{"formula": "amorphous Si₃N₄ with surface densities of 4.3 NH₂ and 4.3 NH per nm²", "case": "reaction CHO2* + H2 → HCOOH + H* at a full inhibitor layer of HCOOH (bound by HCOOH + NH2* → CHO2* + NH3; 4.3 per nm²), A = 1.16 nm² per cell", "xc": "r2SCAN+rVV10", "remark": "its edge-sharing tetrahedra may be unusually reactive; one patch of a glass that a learned potential made; the slab has a lower form", "bond distance of the new H-Si bond in the final state [Å]": 1.48}
{"formula": "ZrO₂ in the polar orthorhombic Pca2_1 structure with Y replacing 3.12% and Ga replacing 3.12% of the cations, charge-balanced by vacancies on 1.56% of the O sites", "case": "fully relaxed, one Zr₃₀YGaO₆₃ SQS, uniform shift-across (SA) switching path through Pbcm, O passing through the cation planes", "xc": "LDA", "remark": "not checked against measurements", "polarization switching barrier [meV per formula unit]": 118.3, "ΔE(reversed − initial), same dopant site occupancy [meV per formula unit]": 2.9, "P_sp (half the switching charge along c) [μC cm⁻²]": 67.9}
{"formula": "dissociation of MoOFCl into MoFCl and O in the gas phase", "xc": "CCSD(T)//ωB97X-D3(BJ)", "remark": "not checked against measurements; some of this molecule's thresholds have a large triples correction", "BDE at 0 K [eV]": 6.85}
{"formula": "an extra Ir atom in hydrogenated amorphous silicon nitride (SiN:H) with 20% H", "case": "Fermi level at mid-gap", "xc": "HSE06 on r2SCAN geometries", "remark": "not checked against measurements; the glass is a bond-switching model; no lower charge was tried", "thermodynamically stable charge state [e]": -1}